Simulation summary

- YHf₅N₆ (C2/m, No. 12): r2SCAN meta-GGA a-axis lattice constant 5.604 Å, lattice parameter b 9.702 Å, lattice parameter c 5.614 Å
- TlCoF6 (R-3), Sc substituting for Co, 1 in 4: r2SCAN meta-GGA a-axis lattice constant 5.148 Å, lattice parameter c 14.47 Å, ⟨d_NN⟩ (dopant site, 6-fold coordination) 2.008 Å, per-atom volume change ΔV/V_0 3.145 %